DFT results

a PbFCl-type BaHBr (001)/monoclinic CuNbO3 (110) junction was studied in r2SCAN+rVV10 with HSE06 band edges, where its valence offset (film less substrate) equals 0.207 eV and its conduction offset (film less substrate) equals 2.05 eV. Within r2SCAN+rVV10, P21/m ZrSe3(001) on F-43m AlSb(110) is found to have a work of separation of 0.316 J/m², a shortest distance across of 2.35 Å and an interface dipole of 0.277 eV. Within r2SCAN meta-GGA, a Ni2Si contact on Si (110) is found to have an interface energy of 1.03 J/m². Within r2SCAN+rVV10, a rhombohedral MoB2 (10-11)/rhombohedral CuInO2 (01-12) junction is found to have a shortest distance across of 1.48 Å and an interface dipole of 0.107 eV. Within r2SCAN+rVV10, an orthorhombic Ag2GeS3 (110)/cubic BaSnO3 (100) junction is found to have a work of separation of 0.994 J/m², a shortest distance across of 1.79 Å and an interface dipole of 0.856 eV. monolayer SnS2 on HfTe2 was studied in r2SCAN+rVV10 with HSE06 band edges (remark: this method failed a lab check: a barrier's change between two contacts, against spectra), where its electron barrier equals 0.267 eV and its hole barrier equals 2.20 eV. Fm-3m ThN(100) on Fm-3m ScAs(100) was studied in r2SCAN+rVV10, where its work of separation equals 1.46 J/m², its shortest distance across equals 2.62 Å and its contact potential equals -1.83 eV. a cubic YB6 (110)/tetragonal AgGaS2 (101) junction was studied in r2SCAN+rVV10, where its shortest distance across equals 1.86 Å and its interface dipole equals 0.560 eV.